a-C:H network whose H atomic fraction is 36% (represented by C96H54), one HCl molecule / rev-vdW-DF2 on r2SCAN+rVV10 geometries (remark: not checked against measurements; the glass is a bond-switching model; for the intact gas, which may also react with the glass; in some cells a lower path may be missing) / permeation energy barrier ΔE_perm (top of the easiest pathway through the glass, with the free gas as zero), median value for 5 cells: 2.22 eV / overall diffusion barrier along the optimal minimum-energy path (MEP) through the glass, referenced to the lowest-energy site (5-cell median): 2.48 eV
amorphous SiCN:H with a hydrogen content of 21 at.% (simulation cell Si46N32C26H28), one He atom, at the bottleneck in one glass model, encircled by 10 Si, 6 C and 4 N atoms, centred 1.73 Å from the closest atom of the undistorted host, tightest contact 1.93 Å from guest He to host H / r2SCAN on r2SCAN+rVV10 geometries (remark: not checked against measurements; the glass is a bond-switching model) / activation energy for permeation, from the gas phase to the top of the easiest path through the glass: 0.24 eV / overall diffusion barrier along the optimal minimum-energy path (MEP) through the glass, referenced to the lowest-energy site: 0.23 eV
vitreous HfO2, one Ar atom, diffusion bottleneck of a single cell, in an Hf4O4 ring, centered 1.78 Å from the closest atom of the guest-free glass, closest contact d(Ar–O) = 2.40 Å / rev-vdW-DF2 on r2SCAN+rVV10 geometries (remark: not checked against measurements; a learned potential made the glass; bonds of the glass change; a lower path may be missing) / activation energy for permeation, from the gas phase to the top of the easiest path through the glass: 5.27 eV / overall diffusion barrier along the optimal minimum-energy path (MEP) through the glass, referenced to the lowest-energy site: 3.53 eV
hydrogenated amorphous silicon carbonitride (SiCN:H) with 39% H (modelled as Si36N22C28H54), one NO molecule, at one cell's bottleneck, centred 1.95 Å from the nearest atom of the undisturbed glass, closest contact N to H 2.12 Å / PBE0-D3(BJ) on r2SCAN+rVV10 geometries (remark: not checked against measurements; the glass is a bond-switching model; the search can miss sites where the gas takes an electron or reacts) / activation energy for permeation, from the gas phase to the top of the easiest path through the glass: 0.26 eV / overall diffusion barrier along the optimal minimum-energy path (MEP) through the glass, referenced to the lowest-energy site: 0.45 eV
fluorosilicate glass (SiOF) with 7% F (modelled as Si36F8O68), one triplet O2 molecule, at one cell's bottleneck, centred 2.51 Å from the nearest atom of the undisturbed glass, closest contact O to F 2.64 Å / rev-vdW-DF2 on r2SCAN+rVV10 geometries (remark: not checked against measurements; the glass is a bond-switching model; the search can miss sites where the gas takes an electron or reacts) / activation energy for permeation, from the gas phase to the top of the easiest path through the glass: 0.16 eV / overall diffusion barrier along the optimal minimum-energy path (MEP) through the glass, referenced to the lowest-energy site: 0.38 eV
amorphous silicon oxycarbide with 9% C and no H (modelled as Si42C10O64), one CO2 molecule / r2SCAN on r2SCAN+rVV10 geometries (remark: not checked against measurements; the glass is a bond-switching model; for the intact gas, which may also react with the glass; in some cells one of the path's saddles is unconfirmed, so the barrier may be too low) / permeation energy barrier ΔE_perm (top of the easiest pathway through the glass, with the free gas as zero), median value for 5 cells: 0.67 eV / overall diffusion barrier along the optimal minimum-energy path (MEP) through the glass, referenced to the lowest-energy site (5-cell median): 0.90 eV
vitreous Al3O3N, one H2 molecule, bottleneck geometry for a single cell: centre to nearest atom of the empty glass 1.67 Å, ring composition 5 Al, 2 N and 3 O, shortest guest–glass separation H···O 1.71 Å / r2SCAN+rVV10 (remark: not checked against measurements; a learned potential made the glass; bonds of the glass change; for the intact gas, which may also react with the glass) / activation energy for permeation, from the gas phase to the top of the easiest path through the glass: 2.21 eV / overall diffusion barrier along the optimal minimum-energy path (MEP) through the glass, referenced to the lowest-energy site: 1.80 eV / change in the permeation barrier due to zero-point motion: 0.21 eV
vitreous Nb2O5, one Ne atom / rev-vdW-DF2 on r2SCAN+rVV10 geometries (remark: not checked against measurements; a learned potential made the glass; in some cells the top is approximate, as no saddle converged) / permeation energy barrier ΔE_perm (top of the easiest pathway through the glass, with the free gas as zero), median value for 5 cells: 0.95 eV / overall diffusion barrier along the optimal minimum-energy path (MEP) through the glass, referenced to the lowest-energy site (5-cell median): 1.05 eV
hydrogenated amorphous silicon carbide (SiC:H) with 42% H (modelled as Si40C44H60), one N2 molecule, at one cell's bottleneck, in a ring of 9 Si and 9 C atoms, centred 1.45 Å from the nearest atom of the undisturbed glass, closest contact N to H 1.95 Å / r2SCAN+rVV10 (remark: not checked against measurements; the glass is a bond-switching model) / activation energy for permeation, from the gas phase to the top of the easiest path through the glass: 2.06 eV / overall diffusion barrier along the optimal minimum-energy path (MEP) through the glass, referenced to the lowest-energy site: 2.03 eV / change in the permeation barrier due to zero-point motion: 0.06 eV
organosilicate glass (SiCOH) with CH3/Si = 1/3 (Si30C10O55H30 model), one Ne atom, in the limiting constriction of one cell, whose centre lies 2.05 Å from the nearest atom of the undistorted network, shortest contact 2.22 Å for Ne···H / r2SCAN+rVV10 (remark: not checked against measurements; the glass is a bond-switching model) / activation energy for permeation, from the gas phase to the top of the easiest path through the glass: -0.02 eV / overall diffusion barrier along the optimal minimum-energy path (MEP) through the glass, referenced to the lowest-energy site: 0.12 eV / change in the permeation barrier due to zero-point motion: 0.01 eV
a-SiBCN (8 at.% H, Si28B24N54C8H10 supercell), one Ne atom, at the bottleneck in one glass model, encircled by 7 Si, 2 B and 9 N atoms, centred 1.73 Å from the closest atom of the undistorted host, tightest contact 1.84 Å from guest Ne to host H / PBE0-D3(BJ) on r2SCAN+rVV10 geometries (remark: not checked against measurements; the glass is a bond-switching model; the top is approximate, as no saddle converged) / activation energy for permeation, from the gas phase to the top of the easiest path through the glass: 0.20 eV / overall diffusion barrier along the optimal minimum-energy path (MEP) through the glass, referenced to the lowest-energy site: 0.30 eV
amorphous organosilicate dielectric (SiCOH) containing one -CH3 group per silicon atom (simulated as Si22C22O33H66), one N2 molecule, in the limiting constriction of one cell, whose centre lies 1.54 Å from the nearest atom of the undistorted network, shortest contact 2.46 Å for N···H / rev-vdW-DF2 on r2SCAN+rVV10 geometries (remark: not checked against measurements; the glass is a bond-switching model; the gas only turns or shifts at the saddle; the top is approximate, as no saddle converged) / activation energy for permeation, from the gas phase to the top of the easiest path through the glass: 0.55 eV / overall diffusion barrier along the optimal minimum-energy path (MEP) through the glass, referenced to the lowest-energy site: 0.71 eV